Calculated properties

When SiH3N(CH3)2 on Ni/Si-terminated NiSi(111) with 3.5 preadsorbed N(CH3)2 per nm² (surface cell area 1.16 nm²) is calculated with r2SCAN+rVV10//rev-vdW-DF2 (remark: a rough estimate, and no saddle; the path's top lies elsewhere), the penetration energy of the molecule through the preadsorbed layer vs. gas phase is 0.33 eV. When an Al atom (bonded to 4 N at 1.84 to 2.21 Å; 2.7 Å from the defect's centre; 0.8 Å into the Al0.25Ga0.75N from the interface at the Ga face (0001) of GaN) at an N vacancy (charge +3; 3.5 Å into the Al0.25Ga0.75N from the interface at the Ga face (0001) of GaN) in a stack of pseudomorphic Al0.25Ga0.75N on GaN(0001) is calculated with r2SCAN ΔSCF on HSE06 geometries (remark: atoms' shifts narrowly missed their lab check; one small model of the interface; the alloy is an ordered stand-in; the frozen core made Al's shifts 12% off in test molecules), the Al 2p XPS chemical shift relative to the average binding energy inside defect-free Al0.25Ga0.75N is 1.54 eV. We ran DFT (PBEsol) on the band of the C-C stretch of CH3 bonded to C (one mode per cell) at the reacting site before the step Et* + H* → C2H6 (earlier: C2H6 dissociates at a bond to H) on bare (110)-oriented Mo (cell area 1.1 nm²) (remark: not checked against measurements) and found that its IR intensity per cell from the dynamic dipole normal to the surface is 0.0 km/mol. When the reaction Ni(EtCp)2(g) + Al(CH3)3(g) + 1/2 H2(g) → NiAl(s) + 2 cyclo[C(CHCH3)CHCHCHCH](g) + 3 CH4(g) is calculated with ωB97M-V with measured sublimation enthalpies and rev-vdW-DF2's formation energy of the solid (remark: this method missed its lab check), the Δ_rH(298 K) is -1.40 eV. When gaseous ScCl2(NEt2) (name: dichloro(diethylamido)scandium) is calculated with G0W0@ωB97X-D3(BJ)//ωB97X-D3(BJ) (remark: not checked against measurements), the binding energy of occupied level 7, counted from the highest, with levels of like energy grouped is 12.9 eV, the binding energy of occupied level 8, counted from the highest, with levels of like energy grouped is 13.1 eV, the binding energy of occupied level 9, counted from the highest, with levels of like energy grouped is 13.8 eV, the binding energy of occupied level 10, counted from the highest, with levels of like energy grouped is 14.2 eV, the binding energy of occupied level 11, counted from the highest, with levels of like energy grouped is 14.9 eV and the binding energy of occupied level 12, counted from the highest, with levels of like energy grouped is 15.3 eV. When the N_S–N_S pair in 2H-tungsten(IV) sulfide (P63/mmc) (2H polytype, at the measured lattice, charge 0, Cs symmetry, local vibrational mode: the 3rd highest of 8, shared by the defect's N and N) is calculated with DFT (r2SCAN), the harmonic isotopic shift on replacing both ¹⁴N atoms of the defect with ¹⁵N is -18.9 cm⁻¹. We ran PBEsol on HSE06 geometries on the As_Si–S_O pair in quartz (silicon(IV) oxide) (P3221) (charge 0, spin 1/2, about C1 symmetry, nucleus: O with 2 Si at 1.61 Å, 6.27 Å from the atom with the most spin) and found that its ¹⁷O isotropic hyperfine coupling constant is -5.92 MHz, its ¹⁷O dipolar hyperfine coupling T (A∥ = a_iso + 2T) is -1.89 MHz, its ¹⁷O NQCC is -4.85 MHz and its Voronoi spin population of the atom is 0.011 electrons. When the reaction Rh(C2H4)2(Cp)* + H* → Rh(C2H4)2* + CpH* on Rh(111) precovered with 12.7 H per nm² (surface cell area 1.57 nm²) is calculated with harmonic transition-state theory on RPBE//rev-vdW-DF2 (remark: the barrier may be too high, as the path starts above the reactants' lowest state; only an estimate, as no saddle converged; may be too fast, as any rise to the separated fragments isn't counted), the log10 of the forward rate coefficient in s⁻¹ per surface site at 200 °C, for unit coverages of the reactants is -8.2, the log10 of the forward rate coefficient in s⁻¹ per surface site at 300 °C, for unit coverages of the reactants is -4.4 and the log10 of the forward rate coefficient in s⁻¹ per surface site at 400 °C, for unit coverages of the reactants is -1.8. We ran LAK on r2SCAN geometries on an O atom (bonded to 2 Ga and 1 Zn; 3.88 Å from the defect) at interstitial H (charge -1; as a hydroxyl; nearest metals Ga at 2.3 Å, Ga at 2.4 Å, Ga at 2.6 Å, Zn at 2.7 Å and Ga at 3.1 Å) in amorphous Ga-Zn oxide (Ga:Zn = 5:1) (remark: such values missed their lab check; a learned potential made the glass; metals trap two of the electrons) and found that its ¹⁷O NMR quadrupolar coupling parameter C_Q is 5.45 MHz. When a 2-atom Nb cluster on bare Si(100), with buckled dimers (p(2×2)) (lowest form found, unreacted with the surface) is calculated with HSE06+D3(BJ)//r2SCAN+rVV10 (remark: the same calculation in r2SCAN+rVV10 missed its lab check; may include a change of the surface itself; the intact adatom is only metastable; rests on an intact structure that is metastable against reacting with the surface), the energy gain per atom on clustering of isolated adatoms (positive if clustering is favourable) is 0.21 eV and the binding energy of one atom to the rest of the adsorbed cluster, relative to an isolated adatom (positive if bound) is 0.42 eV. We ran r2SCAN+rVV10 on a polar orthorhombic Hf0.5Zr0.5O2(111) thin film (space group Pca2_1) with iridium (111) top and bottom electrodes shorted together (6 cation planes thick, ordered alloy, fcc Ir strained to fit the film, abrupt single-domain model, polarization counted from cubic fluorite, with 1/2 O removed and 1/2 N added for each outermost cation at its top interface, polarized away from the top interface, at the interface that the polarization points away from) (remark: not checked against measurements) and found that its N(film)–Ir(electrode) contacts per unit interface area is 13.3 per nm², its shortest N(film)–Ir(electrode) distance is 2.05 Å, its interatomic distance averaged over N(film)···Ir(electrode) contacts is 2.08 Å, its O(film)–Ir(electrode) contacts per unit interface area is 2.2 per nm², its shortest O(film)–Ir(electrode) distance is 2.17 Å and its interatomic distance averaged over O(film)···Ir(electrode) contacts is 2.17 Å. We ran r2SCAN+rVV10 on the reaction Sc(OCH3)3* + 3 H* (on O) → Sc vacancy holding 3 H + Sc(OCH3)3(g) at a top Sc atom (originally bonded to 5 O) on clean Sc2O3(111), bixbyite (D5_3) structure (1.67 nm² surface cell) (remark: not checked against measurements) and found that its E_des(etch product) is 6.01 eV.